DFT results

r2SCAN run on Al4C2SeS (space group I-4), (100) surface finished: surface energy = 1.87 J/m2
AMSET without the carriers' screening of phonons (r2SCAN's bands fitted to HSE06's, with spin-orbit coupling) run on scheelite-type RbTcO4, temperature: 900, bands: hse06, carriers: electrons, doping: 19 finished: mobility of electrons at 900 K by AMSET = 0.0 cm²/(V s), mobility of electrons at 900 K by AMSET along the second-best axis = 0.0 cm²/(V s), share of polar phonons in the pure crystal's scattering of electrons at 900 K = 99 %, rate at which polar phonons scatter electrons in the pure crystal at 900 K = 2276.8 per ps, mobility with 10¹⁹ electrons per cm³ at 900 K by AMSET = 0.0 cm²/(V s), conductivity with 10¹⁹ electrons per cm³ at 900 K by AMSET = 0.00 S/cm
r2SCAN, for one domain at 0 K run on CaMgCd2O4 (space group Pmn2_1) finished: size of the longitudinal piezoelectric coefficient d along c = 83.8 pC/N
r2SCAN+rVV10 run on InGa3S4 (space group P63/mmc) finished: density = 4.10 g/cm³, energy above competing phases = 27 meV/atom, cohesive energy = 3.74 eV/atom